Calculated properties

We ran rev-vdW-DF2 on the transfer of one hydrogen atom from AlH(CH3)2* to the surface, leaving Al(CH3)2*, on IrAl(110) (Al/Ir-terminated, 2.9 preadsorbed CH2CHCH2/nm²) (slab cell with a surface area of 1.02 nm²) (remark: an earlier saddle may be higher) and found that its d(Al–H) at the transition state for the bond being cleaved is 3.57 angstrom, its abs(ν_imag) at the TS, rigid slab is 513 cm⁻¹, its net QTAIM charge on the adsorbate in the transition state is 0.37 e and its change in forward activation energy on including zero-point energy is -0.07 eV.
When volume diffusion of silver in ruthenium is calculated with r²SCAN (remark: this method missed its lab check), the Q = E_f + Em (E_f = 0 if no defect must form) is 4.79 eV.
We ran LAK ΔSCF on r2SCAN geometries on an O atom (of a hydroxyl; neighbours Ga at 1.87 Å (which has 4 O), In at 2.24 Å (6 O), Zn at 2.49 Å (4 O); H at 0.973 Å; 0.97 Å from the defect) at interstitial H (charge +1; as a hydroxyl; nearest metals Ga at 2.3 Å, Ga at 2.6 Å, In at 2.7 Å, Zn at 3.0 Å and Ga at 3.2 Å) in amorphous phase of In-Ga-Zn-O with 1:4:1 cation stoichiometry (remark: a learned potential made the glass; without the cell's charged background, about 0.2 eV higher per unit of positive charge) and found that its EB(O 1s) − ⟨EB(O 1s, defect-free film)⟩ is 2.28 eV.
We ran r2SCAN on HSE06 geometries on the In_Hf-La_Hf associate in baddeleyite-type HfO2 (charge -1, spin 1/2, about C1 symmetry, nucleus: O with 3 Hf at 2.05 to 2.13 Å, 2.74 Å from the atom with the most spin) (remark: this charge is never the stable one; in a test radical the isotropic part was over 25% off the all-electron value) and found that its isotropic ¹⁷O HFCC is -5.58 MHz and its ¹⁷O dipolar hyperfine coupling T (A∥ = a_iso + 2T) is -4.31 MHz.
When an intermediate of the gas-phase reaction Al(CH3CH(CH3)O)(CH3)2 + Si(OH)3(Si(OH)3) → Al(CH3CH(CH3)O)(Si(OH)3)(CH3) + Si(OH)3(CH3) (singlet, whose only reacting bonds are the old Si-Si and the new Si-C; second reactant: a molecular model of an oxygen vacancy, which is an Si-Si bond; surface modeled: silica) is calculated with PBE0-D3(BJ)//ωB97X-D3(BJ) (remark: not checked against measurements), the ΔH(298 K) relative to separated reactants is -124.1 kJ/mol.
When an N atom (bonded to 2 C and Zr, and to Mg of the surface; one of 3 alike) of intact adsorbed ZrCp(NMe2)3 on bare MgO(100) (coverage 0.71 per nm²) is calculated with PBEsol ΔSCF on r2SCAN+rVV10 geometries (remark: not checked against measurements; a bond of the surface opens), the N 1s chemical shift relative to N bonded to 2 C and Zr in gaseous cyclopentadienyltris(dimethylamido)zirconium, averaged over 3 such atoms is -0.49 eV.
We ran r²SCAN on Os_Sn in rutile O2Sn (net spin moment: 1 μB for charge +3, 0 μB for charge +2) (remark: one charge would lose its carrier to a band; such energies were too low in their lab check) and found that its vertical transition energy for radiative electron capture, initial charge state +3 is 1.53 eV and its Franck-Condon photoionization energy for hole release from charge +3 is 0.24 eV.
When an S-for-N substitution at a dangling-bond N back-bonded to two Si, near the Si3N4/GaN interface on the polar faces (2.7 Å into amorphous Si3N4 from interface 1 (Ga face, (0001), of GaN)) is calculated with HISS (remark: one site in one model; the same calculation in HSE06 missed its lab check), the +2/0 CTL relative to the GaN VBM is 1.33 eV.
When a Cl atom (bonded to 2 Zr of the surface) of reacted SiMe2Cl2 (split into C2H6ClSi (on O and Zr) and Cl (on Zr)) on clean monoclinic ZrO2(-111) slab (at a coverage of 0.75/nm²) is calculated with r2SCAN ΔSCF on r2SCAN+rVV10 geometries (remark: not checked against measurements; other products may be lower), the core-level Cl 2p3/2 binding-energy shift (relative to Cl bonded to Si in gaseous SiMe2Cl2) is -2.47 eV, the initial-state part of the Cl 2p3/2 shift (relative to Cl bonded to Si in gaseous SiMe2Cl2) is -0.72 eV and the final-state (screening) part of the Cl 2p3/2 shift (relative to Cl bonded to Si in gaseous SiMe2Cl2) is -1.75 eV.
We ran r²SCAN on Mo migration by the interstitial mechanism in BN (F-43m) (path: the lowest for long-range travel, charge +2) (remark: a rival form or path lies close; not checked against measurements) and found that its minimum eigenvalue of ΔPij = Pij(saddle) − ⟨Pij(ground state)⟩, averaged over orientations, P being the elastic dipole tensor (positive for expansion) is -24.6 eV, its ΔP2 (ΔP1 ≤ ΔP2 ≤ ΔP3), principal values of the saddle-point elastic dipole minus the orientation-averaged ground-state dipole, positive = expansive is -5.2 eV and its largest eigenvalue of ΔPij = Pij(saddle) − ⟨Pij(ground state)⟩ averaged over orientations (positive for lattice expansion) is 4.6 eV.
We ran ωB97M-V//r2SCAN+rVV10 on W(CO)6 adsorbed on bare bixbyite Y2O3(111) (coverage 0.52 per nm², intact) (remark: not checked against measurements) and found that its Ead (negative values indicate attraction to the surface) is -2.06 eV.
When an O vacancy near the interface of amorphous Al2O3 on SnO(001) (2.8 Å into the SnO from interface 2, at a site bonded to 4 Sn, Fermi level at the VBM of SnO, against O2 molecules) is calculated with HISS (remark: one site in one model; not converged with the cell's size; not checked against measurements), the formation energy of the defect with charge q = +2 is 4.43 eV.
When gaseous Hf(NHMe)(NMe2)3 (name: tris(dimethylamido)(methylamido)hafnium) is calculated with binary-encounter-Bethe (BEB) theory on Hartree-Fock orbitals with an ωB97M-V threshold (remark: not checked against measurements), the electron-impact total ionization cross section (TICS) at 8 eV is 0.100 Å², the electron-impact total ionization cross section (TICS) at 10 eV is 0.808 Å², the electron-impact total ionization cross section (TICS) at 12 eV is 2.06 Å², the electron-impact total ionization cross section (TICS) at 15 eV is 4.77 Å², the electron-impact total ionization cross section (TICS) at 20 eV is 11.5 Å² and the electron-impact total ionization cross section (TICS) at 30 eV is 21.8 Å².
When the reaction Ni(acac)2(g) + SiCl4(g) + 5 H2(g) → NiSi(s) + 2 CH2CHCHCCH2(g) + 4 HCl(g) + 4 H2O(g) (acac: acetylacetonate) is calculated with rev-vdW-DF2 (remark: this method missed its lab check, putting depositions too far uphill), the ZPE-uncorrected reaction energy (electronic energies only) is 5.17 eV, the free energy of reaction, ΔGr, at 200 °C and a partial pressure of 1 bar for each gas is 2.43 eV, the free energy of reaction, ΔGr, at 300 °C and a partial pressure of 1 bar for each gas is 1.82 eV and the free energy of reaction, ΔGr, at 400 °C and a partial pressure of 1 bar for each gas is 1.22 eV.
When the reaction SiH2Cl2* → SiHCl2* + H* on Co/Si-terminated CoSi(100) precovered with 3.4 CH2CHCH2 per nm² (1.17 nm² cell) is calculated with optB88-vdW//rev-vdW-DF2 (remark: not checked against measurements; the layer rearranges into a higher form than its reference, and a lower one may exist; an adsorbed state may be short-lived; it may split as it lands), the energy of reaction with all species adsorbed separately is 0.09 eV.
When the band of the bend of CH bonded to two C and Ru (mixed with the C-C stretch of CH bonded to two C and Ru; the 3rd highest in wavenumber of 4 such; 2 modes per cell) at the reacting site after the step N-H* + RuCp2 → N-Ru(C5H5)* + CpH on β-Si3N4(0001) with 6.0 NH2 and 6.0 NH per nm² (1.5 nm² cell) is calculated with r2SCAN+rVV10 (remark: such values missed their lab check in r2SCAN+rVV10; the product may have lower forms), the harmonic frequency ω of the band's lowest-frequency mode is 992 cm⁻¹ and the max. harmonic freq. in the band is 1006 cm⁻¹.
We ran r²SCAN on an O atom (bonded to 3 In; 2.50 Å from the defect) at interstitial H (charge +1; as a hydroxyl; nearest metals In at 2.6 Å, In at 2.6 Å, In at 2.6 Å, In at 2.7 Å and Zn at 2.8 Å) in In-Zn-O in the amorphous phase (In:Zn at. ratio 2:1) (remark: such values missed their lab check; a learned potential made the glass; includes a lasting rearrangement of the glass) and found that its ¹⁷O quadrupolar coupling constant C_Q is 4.98 MHz and its asymmetry ηQ of the quadrupole coupling tensor is 0.46.
When WO2(ads) → WO(ads) + O(ads) on tetragonal WSi2(112) (Si termination, Si precoverage 16.9 nm⁻²) (slab cell with a surface area of 1.24 nm²) is calculated with optB88-vdW//rev-vdW-DF2 (remark: the same calculation in rev-vdW-DF2 missed its lab check on clean surfaces' barriers; the surface itself rearranges; an adsorbed state may be short-lived; the layer has a lower arrangement that the search missed), the transition-state energy relative to the adsorbed reactant is 0.01 eV.
When the decomposition of chemisorbed or physisorbed Al(C2H5)2Cl to surface-bound Al(C2H5)2 and Cl on Al/Ru-terminated RuAl(110) is calculated with optB88-vdW//rev-vdW-DF2 (remark: the same calculation in rev-vdW-DF2 missed its lab check), the transition-state energy relative to the adsorbed reactant is 0.29 eV and the TS energy vs. gas-phase reactant is -2.00 eV.
We ran r2SCAN on HSE06 geometries on the C_N-Ge_Al associate in wurtzite AlN (P63mc) (charge +1, spin 1/2, about Cs symmetry, nucleus: N with 4 Al at 1.88 to 1.93 Å, 3.09 Å from the atom with the most spin) and found that its ¹⁴N nuclear quadrupole coupling constant is 0.48 MHz and its atomic spin population (Voronoi partitioning) is 0.063 electrons.
We ran PBEsol ΔSCF on r2SCAN+rVV10 geometries on a Cl atom (bonded to W, and to 2 Mo of the surface) of intact adsorbed WCl5 on (110) surface of molybdenum with a 2×1 superstructure of oxygen in threefold hollows at half-monolayer coverage (at a coverage of 0.89/nm²) (remark: not checked against measurements; partly dissociated, with a bond stretched by over 18%; at best metastable, as a reacted form is lower) and found that its Cl 2p3/2 binding energy shift relative to Cl bonded to H in gas-phase HCl (work function of the adsorbate-free surface added) is -3.42 eV.
When a surface O atom (bonded to 2 Al, and to Al of the adsorbate; level with the adsorbate-free surface's top heavy atom; one of 2 alike) beside the adsorbed product of the step (O)2AlCl* + H2O → (O)2Al(OH)* + HCl (earlier: AlCl3 monomer binds at O-H and loses Cl as HCl, then the grafted group loses Cl as HCl to another O-H) on hydroxylated α-Al2O3(0001), with 15.3 bridging OH per nm² (coverage 0.73 per nm²) is calculated with r2SCAN on r2SCAN+rVV10 geometries (remark: the product may have lower forms), the Bader effective charge of oxygen in the ground state is -1.65 e, the Bader atomic charge q(O) in the core-hole final state, hole charge counted is -0.92 e and the range of initial-state O 1s core-level shifts among like atoms (max − min) is 0.08 eV.
We ran harmonic transition-state theory on RPBE//rev-vdW-DF2 on the reaction Rh(cyclo[CCH2CH2CHCHCH2CH2CH])(acac)* → Rh(acac)* + cyclo[CCH2CH2CHCHCH2CH2CH]* on Rh(211) (acac: acetylacetonate) (remark: an adsorbate's ring lies on the surface, and has nearly left its metal) and found that its log10 of the forward rate constant in s⁻¹ at 200 °C is 12.2 and its log10 of the forward rate constant in s⁻¹ at 300 °C is 12.3.
When an ordered monolayer of the phosphonic acid C10H6F17O3P (R-PO(OH)2 → RPO3* + H2, R = 1H,1H,2H,2H-perfluorodecyl) on Au(111) (clean surface) (grafting density 2.75 molecules/nm², 1 per simulation cell) is calculated with optB88-vdW on rev-vdW-DF2 geometries (remark: this kind of calculation missed its lab check; such changes were mostly too negative; noisy by about 0.05 eV; without the herringbone reconstruction), the change in work function after coating (Δφ) is 1.89 eV.
We ran B3LYP-D4/C-PCM on the second transition state in the aqueous cleavage of the Ge-O bond of GeF3-OSiH3 (a cluster model of SiGe's oxide) by acid hydrolysis with H3O⁺ (3 further explicit waters, etchant at 1 mol/L, associative path; at this point: Ge-O forms) and found that its Ge–O distance to the leaving group is 1.761 angstrom, its imaginary frequency (absolute value) is 45 cm⁻¹, its interatomic distance r(Ge-O) for the developing bond is 3.162 angstrom and its angle between the forming bond and the leaving-group bond is 71 deg.
We ran PBEsol on r2SCAN geometries on vacancy-assisted antimony migration in CoSi2 (Fm-3m) (Si sublattice, paired with V_Si, rich limits at the elemental references or the onset of spontaneous vacancy formation, other compounds not considered) (remark: the same calculation in r2SCAN missed its lab check; an upper bound; diffusion in real samples may be far faster) and found that its diffusion activation energy at the equilibrium vacancy concentration under Co-rich conditions is 3.02 eV and its diffusion activation energy at the equilibrium vacancy concentration under Si-rich conditions is 3.89 eV.
We ran HSE06 on an O dangling bond (backed by one Si) with added F near the interface of SiO2 on Si(001) (model 3) (d_int = 5.4 Å (in a-SiO2, from interface #1)) (remark: one site in one model; the site was built around H, so may be tight; a lower structure may be missing; the passivant doesn't stay bonded at the defect; the defect moves or rebonds away from this site; not checked against measurements) and found that its binding energy of F referenced to interstitial F (5.2 Å into the amorphous SiO2), Fermi energy at the VBM of Si, positive = bound is -0.12 eV, its Eb (>0 bound) vs. interstitial F at 5.2 Å in a-SiO2, EF at Si mid-gap is -0.69 eV and its energy gained by binding F, relative to interstitial F 5.2 Å into a-SiO2, for EF at the Si conduction-band edge is -1.25 eV.
We ran r2SCAN ΔSCF on the B_Ga-S_N associate in wurtzite GaN (charge +1, atom: S with 1 B at 2.08 Å and 3 Ga at 2.27 to 2.28 Å, part of the defect) (remark: such values missed their lab check, which had only other elements) and found that its S 2p core-level binding energy shift relative to substitutional S on the N site in charge state +1 is -0.14 eV, its initial-state contribution to the S 2p core-level shift relative to substitutional S on the N site in charge state +1 is -0.06 eV and its final-state relaxation contribution to the S 2p BE shift (reference: S on the N sublattice at charge +1) is -0.08 eV.
We ran r2SCAN+rVV10 on rev-vdW-DF2 geometries on an ordered monolayer of the phosphonic acid C6H7O3P (R-PO(OH)2 → RPO3H* + ½ H2, R = phenyl) on Ag(111) (clean surface) (grafting density 3.97 molecules/nm², 2 per simulation cell) (remark: this kind of calculation missed its lab check; such changes were mostly too negative) and found that its change in work function after coating (Δφ) is -0.62 eV.
We ran r²SCAN on an O atom (bonded to 3 Ga and 1 Zn; 3.54 Å from the defect) at interstitial H (charge -1; as a hydroxyl; nearest metals Ga at 2.4 Å, Ga at 2.5 Å, Ga at 2.6 Å, Ga at 2.6 Å and Ga at 2.9 Å) in Ga-Zn-O in the amorphous phase (Ga:Zn at. ratio 5:1) (remark: not checked against measurements; a learned potential made the glass; metals trap two of the electrons; includes a lasting rearrangement of the glass; without the cell's charged background, about 0.2 eV higher per unit of positive charge; with the core hole its sign may differ) and found that its initial-state O 1s core-level shift (CLS) from the mean O binding energy in the defect-free film is 0.38 eV and its change in the atom's initial-state O 1s binding energy on introducing the defect is -0.07 eV.
We ran PBEsol on the band of the rock of CH3 bonded to C (mixed with the rock of CH2 bonded to C and N; N-C stretch of CH2 bonded to C and N; the highest in wavenumber of 7 such; one mode per cell) at the reacting site after the step O-H* + Hf(NEt2)4 → O-Hf(NEt2)3* + HNEt2 on α-cristobalite SiO2(101) with 4.9 single silanols per nm² (1.6 nm² cell) (remark: not checked against measurements; the product may have lower forms; rough, from few k-points) and found that its infrared intensity per cell, sum of the two in-plane polarizations is 89 km/mol.
We ran DD-RSH-CAM + a hydrogenic model with r2SCAN's band mass on Cu on Sb's site in BiSbTe3 (P2/m) (an ordered alloy) (remark: an unsure finite-size correction; spin-orbit coupling matters here, and is left out; less sure for a partly filled d or f shell; this method missed its lab check) and found that its charge-state transition level (-/0) referenced to the VBM is 0.00 eV, its charge-state transition level (-/0) under the CBM is 0.47 eV, its charge-state transition level (2-/-) referenced to the VBM is 0.00 eV and its charge-state transition level (2-/-) under the CBM is 0.47 eV.